DFT results

We ran evGW@r2SCAN on monoclinic BrCl$_2$HRb$_4$ in P2/m and found that its theoretical band gap is 6.97 eV.

We ran MS2 on Y2CBr2 in R-3m and found that its theoretical band gap is 1.05 eV.

We ran DFT (r2SCAN) on Zn₂Ca₂SiGe in No. 12 and found that its formation energy is -0.57 eV/atom.

When tetragonal As$_2$BiCsZn$_4$ in P4/mmm is calculated with DFT (PBEsol) (remark: without LO-TO splitting), the highest zone-center phonon frequency is 208 cm-1.

When tetragonal BaCu$_2$Te$_2$ in I4/mmm is calculated with r2SCANh, the theoretical band gap is 0.90 eV.

We ran rMS-RPBEl on tetragonal S$_3$Se$_2$Zn$_5$ in I$\bar{4}$m2 and found that its theoretical smallest direct gap is 1.940 eV.

We ran DFT-LDA on hexagonal NSc$_2$ in P6$_3$mc (+1.2% (11$\bar{2}$0) biaxial strain) and found that its volume is 15.5 Å³/atom.

When HfNbP in P-62m is calculated with DFT (PBEsol) (remark: doubtful), the phonon-limited resistivity at 300 K is 158.9 μΩ cm.

We ran optB86b-vdW on monoclinic Ba$_2$PbSSe$_3$Sn in Pm (remark: doubtful) and found that its hole mass (harmonic mean over directions) is 0.397 m_e.

When tetragonal CaNZn in P4$_2$/mmc is calculated with DFT (PBEsol) (remark: without LO-TO splitting), the highest zone-center phonon frequency is 675 cm-1.

We ran DFT (PBEsol) on NaAlSnTe4 in I-4 and found that its shear modulus (Hill average) is 5.69 GPa, its Young's modulus (Hill average) is 15.11 GPa, its elastic constant C11 is 27.43 GPa, its elastic constant C12 is 8.15 GPa, its elastic constant C13 is 12.82 GPa and its elastic constant C33 is 14.66 GPa.

When AgSbS in C2/m (at 4.5 GPa) is calculated with PET-MAD-S 1.6+D3(BJ) (machine-learned potential), the lowest optical phonon at the zone centre (negative if imaginary) is 45.91 cm⁻¹.